{"compound": "two-atom system of uncharged Zn and Br in free space", "system": "lowest state identified, atoms colliding head-on, vs. initial relative kinetic energy", "method": "scalar-relativistic LDA", "remark": "not checked against measurements", "r_min(E = 1 eV) [Å]": 1.735, "r_min(E = 3 eV) [Å]": 1.651, "r_min(E = 10 eV) [Å]": 1.483, "r_min(E = 30 eV) [Å]": 1.271, "r_min(E = 100 eV) [Å]": 1.014, "r_min(E = 300 eV) [Å]": 0.801}
{"compound": "N2 as a molecular interstitial in an amorphous oxide with cation composition In:Ga = 1:5", "system": "relative to N2 gas with EF at the conduction band minimum, for a void-adjacent site whose q = 0 configuration is molecular N2 with neither N metal-bound", "method": "DD-PBE0", "remark": "a learned potential made the glass; not checked against measurements; without dispersion; one site in one model", "E_form, charge state 0 [eV]": 1.88}
{"compound": "ZnInGaO4", "space_group": "R3m", "system": "F on O's site, ordered model, (1 Ga + 3 Zn)-coordinated O site, charge +1, no free-carrier scattering, 1e20 defects/cm³, 300 K, relaxation-time approximation", "method": "r²SCAN + T-matrix and Boltzmann transport", "remark": "this method missed its lab check on dopants that give free carriers; the defect's scattering is probably a little low; the real, disordered material conducts heat much less well", "frequency below which phonons carry 50% of the heat [THz]": 1.5, "MFP below which phonons contribute 50% of the lattice thermal conductivity [nm]": 220}
{"compound": "ZnO in the wurtzite structure", "system": "(0001) epitaxial film, in-plane biaxial strain +1%", "method": "r²SCAN+rVV10", "effective number of nearest neighbors of Zn": 4.0, "average bond length lav of Zn [Å]": 1.974, "effective number of nearest neighbors of O": 4.0, "average bond length lav of O [Å]": 1.974}
{"compound": "the transition state of the gas-phase protolysis GeCl4 + N2H4 → GeCl3NHNH2 + HCl", "system": "singlet path", "method": "ωB97X-D3(BJ)", "imaginary-mode wavenumber (magnitude) [1/cm]": 163, "total Hirshfeld charge of the reactant 1 fragment [e]": -0.28}
{"compound": "aqueous [Hf(C5H7O2)(OH)3(H2O)]", "system": "distorted octahedral, singlet, ligand bound by 2 carbonyl O; ligand, in any protonation state: acetylacetonate", "method": "B3LYP-D4/C-PCM with no outer waters", "d(O–H) of the most positively charged hydrogen [Å]": 0.971, "ZPVE [kJ mol⁻¹]": 449.1, "number of atoms coordinated to Hf": 6}
{"compound": "amorphous In-Ga-Zn oxide (In:Ga:Zn = 5:1:3)", "system": "O atom (bonded to 2 In and 1 Ga; 2.66 Å from the defect) at an O vacancy holding one H (charge +1; as H on metal; the missing O was bonded to 3 In and 1 Ga; nearest metals Ga at 1.8 Å, In at 2.2 Å, In at 2.3 Å, In at 2.3 Å and In at 3.4 Å)", "method": "LAK on r²SCAN geometries", "remark": "such values missed their lab check; a learned potential made the glass", "oxygen-17 quadrupolar coupling C_Q [MHz]": 3.46}
{"compound": "a-Si3N4 surface at coverages of 4.3 nm⁻² for F and 4.3 nm⁻² for NH", "system": "reaction RuO4 → RuO4* (in which the surface's N-Si bond parts), supercell area of 1.16 nm²", "method": "optB88-vdW//r²SCAN+rVV10", "remark": "r2SCAN+rVV10 missed its lab check on barriers; its edge-sharing tetrahedra may be unusually reactive; one patch of a glass that a learned potential made; the slab has a lower form", "Ea from the adsorbed state [eV]": 1.04, "ΔETS (vs. separated reactants) [eV]": 0.42}
{"compound": "gas-phase reaction Ge(nPr)Cl3 → GeHCl3 + propene", "method": "transition-state theory on r²SCAN-D4//PBE0-D3(BJ)", "remark": "not checked against measurements", "log10 of the first-order rate coefficient at the high-pressure limit, in s⁻¹, at 200 °C": -21.4, "log10 of the first-order rate coefficient at the high-pressure limit, in s⁻¹, at 300 °C": -15.3, "log10 of the first-order rate coefficient at the high-pressure limit, in s⁻¹, at 400 °C": -11.0}
{"compound": "regular near-interface Si–Si bond in SiO2/Si0.75Ge0.25(001) (Si0.75Ge0.25 pseudomorphic to Si)", "system": "1.6 Å into the Si0.75Ge0.25 from interface 1, total charge 0, reaction: Si-Si + HF → Si-F + H-Si", "method": "r²SCAN+rVV10", "remark": "one path at one site in one model; not checked against measurements", "energy of the initial state with respect to the neutral site plus free HF [eV]": -0.49, "ETS relative to neutral site + HF(g) [eV]": 1.45}
{"compound": "CaCu5-type YCu5", "space_group": "P6/mmm", "method": "r²SCAN + Boltzmann transport", "remark": "this method missed its lab check", "a-axis phonon-limited resistivity at 295 K [μΩ cm]": 11.8, "ρph along the c axis at 295 K [μΩ cm]": 5.42, "average electrical resistivity over crystal directions at 295 K, phonon scattering only [μΩ cm]": 8.49}
{"compound": "amorphous mixed oxide of indium, gallium and zinc in the atomic proportions 1:3:6", "system": "In atom (neighbours O at 2.07, 2.13, 2.14, 2.16 and 2.18 Å; nearest metal Ga at 3.06 Å; 4.21 Å from the defect) at an O vacancy (charge +1; the missing O was bonded to 1 Ga and 3 Zn; nearest metals Zn at 1.8 Å, Zn at 2.1 Å, Zn at 2.3 Å, Ga at 2.7 Å and Zn at 2.9 Å)", "method": "HSE06 on r²SCAN geometries", "remark": "a learned potential made the glass; this form is never the stable one in HSE06", "s-like net spin within the atom's PAW radius [electrons]": 0.001, "p spin population ρp inside the atom's PAW sphere [electrons]": 0.000, "net spin of d character in the atom's projector augmented-wave sphere [electrons]": 0.000}